Calculated properties

Calculations on Re3Ir (Pm-3m, no. 221) (-2% equibiaxial strain in (001)) with PET-OMat-S (machine-learned potential) yield an E(ε) − E(0) of 18.26 meV per atom and a ⟨σ_∥⟩ (tension positive) of -10.43 GPa.

With PET-OMat-S (machine-learned potential), we obtain for ordered Sn0.2Ge0.4Si0.4 (Imm2, no. 44) (+4.5% strain applied along the [100] axis) an E(ε) − E(0) of 14.44 meV per atom and a uniaxial stress (+ tensile, − compressive) of 4.094 GPa.

Calculations on ordered Ga0.2In0.8As0.4Sb0.6 (I-4m2, no. 119) (+3% strain applied along the [100] axis) with vdW-DF2 yield an E(ε) − E(0) of 3.889 meV per atom and a uniaxial stress (+ tensile, − compressive) of 1.231 GPa.

With r2SCAN-L, we obtain for Pb3CdSe4 (P4/mmm) (+2% biaxial strain in the (100) plane, other dimensions held) an E(ε) − E(0) of 7.717 meV per atom and a ⟨σ_∥⟩ (tension positive) of 2.090 GPa.

Calculations on ordered LuSe0.8S0.2 (I4/mmm, no. 139) (-1% equibiaxial strain in (001)) with r²SCAN (remark: doubtful) yield an E(ε) − E(0) of 2.722 meV per atom.

Calculations on Zn7S5SeTe (R3m) (+0.5% uniaxial strain along [0001]) with PBEsol yield an E(ε) − E(0) of 0.153 meV per atom and a uniaxial stress (+ tensile, − compressive) of 0.568 GPa.

With r²SCAN, we obtain for luzonite Cu3AsS4 (+2.4% biaxial (100) strain at constant perpendicular cell length) (remark: doubtful) an E(ε) − E(0) of 10.23 meV per atom.

Calculations on In3NP2 (P3m1, no. 156) (+1.6% biaxial (0001) strain at constant perpendicular cell length) with SevenNet-l3i5 (machine-learned potential) yield an E(ε) − E(0) of 5.360 meV per atom and a ⟨σ_∥⟩ (tension positive) of 2.333 GPa.

Calculations on BaCaCdSb2 (Cmc2_1, no. 36) (+2% strain applied along the [100] axis) with PET-OMAD-S (machine-learned potential) yield an E(ε) − E(0) of 2.279 meV per atom and a uniaxial stress (+ tensile, − compressive) of 1.121 GPa.

With PET-OMat-S (machine-learned potential), we obtain for Mo5Ge3 (I4/mcm, no. 140) (+2.25% [100]/[001] shear strain) an E(ε) − E(0) of 1.801 meV per atom and a shear stress of 1.684 GPa.

With PET-OMat-S (machine-learned potential), we obtain for Fe2Ni7 (P-62m, no. 189) (+2.4% biaxial (10-10) strain at constant perpendicular cell length) an E(ε) − E(0) of 15.97 meV per atom and a ⟨σ_∥⟩ (tension positive) of 9.073 GPa.

Calculations on cinnabar cadmium telluride (+1.2% [11-20]/[0001] shear strain) with PET-MAD-S 1.6+D3(BJ) (machine-learned potential) yield an E(ε) − E(0) of 0.194 meV per atom and a shear stress of 0.194 GPa.

Calculations on C8H16N2O8S2 (P-1, no. 2) (-1% strain applied along the [001] axis) with rVV10 yield an E(ε) − E(0) of 0.050 meV per atom and a uniaxial stress (+ tensile, − compressive) of -0.122 GPa.

With rev-vdW-DF2, we obtain for HgGaCl4 (P-1, no. 2) (+2.4% strain applied along the [100] axis) an E(ε) − E(0) of 0.523 meV per atom and a uniaxial stress (+ tensile, − compressive) of 0.378 GPa.

With MACE-MPA-0 (machine-learned potential), we obtain for ordered Hf0.5Zr0.5Ni4As2 (Cmmm, no. 65) (-2% equibiaxial strain in (100)) an E(ε) − E(0) of 9.190 meV per atom and a ⟨σ_∥⟩ (tension positive) of -5.567 GPa.

With r2SCAN+rVV10, we obtain for diiron boride (I4/mcm, no. 140) (+1.2% equibiaxial strain in (001)) (remark: doubtful) an E(ε) − E(0) of 2.885 meV per atom and a ⟨σ_∥⟩ (tension positive) of 4.362 GPa.

Calculations on MoRh2Pt (Pmm2, no. 25) (+2.25% strain applied along the [010] axis) with MACE-MPA-0 (machine-learned potential) yield an E(ε) − E(0) of 7.721 meV per atom and a uniaxial stress (+ tensile, − compressive) of 7.437 GPa.

Calculations on epsilon-iron monosilicide (P2_13, no. 198) (-1.5% equibiaxial strain in (110)) with r²SCAN yield an E(ε) − E(0) of 8.478 meV per atom and a ⟨σ_∥⟩ (tension positive) of -8.577 GPa.

Calculations on Ca2PtAu (Amm2, no. 38) (+2.4% strain applied along the [100] axis) with HSE06 (remark: doubtful) yield an E(ε) − E(0) of 2.770 meV per atom.

Calculations on Ag5Te2Se (C2/c, no. 15) (+2.4% biaxial (001) strain at constant perpendicular cell length) with PBEsol yield an E(ε) − E(0) of 7.554 meV per atom and a ⟨σ_∥⟩ (tension positive) of 1.955 GPa.

Calculations on YLu2Sc3Pd6 (Immm, no. 71) (-1% strain applied along the [001] axis) with PET-OMat-S (machine-learned potential) yield an E(ε) − E(0) of 0.491 meV per atom and a uniaxial stress (+ tensile, − compressive) of -0.812 GPa.

Calculations on Zn4Hg3Se3Te4 (R3m) (+2% biaxial strain in the (0001) plane, other dimensions held) with PBEsol yield an E(ε) − E(0) of 6.903 meV per atom and a ⟨σ_∥⟩ (tension positive) of 1.966 GPa.

With MACE-MPA-0 (machine-learned potential), we obtain for CaCoS2O8 (C2/m, no. 12) (+0.5% strain applied along the [100] axis) an E(ε) − E(0) of 0.073 meV per atom and a uniaxial stress (+ tensile, − compressive) of 0.366 GPa.

With MEAM (force field), we obtain for C4Si (R3m, no. 160) (-1.2% strain applied along the [0001] axis) an E(ε) − E(0) of 1.962 meV per atom and a uniaxial stress (+ tensile, − compressive) of -7.676 GPa.